DFT results

[r2SCAN] La2RhCuGe4 [Amm2]: stiffness matrix element C11 = 141 GPa, stiffness matrix element C12 = 70.8 GPa, stiffness matrix element C13 = 79.9 GPa, stiffness matrix element C22 = 135 GPa, stiffness matrix element C23 = 65.8 GPa, stiffness matrix element C33 = 166 GPa